[DFT-PBEsol] inverse spinel magnesium orthotitanate (space group Imma): theoretical widest DOS gap near the Fermi level EF = 2.724 eV, theoretical E_gap (HOMO-LUMO) = 2.724 eV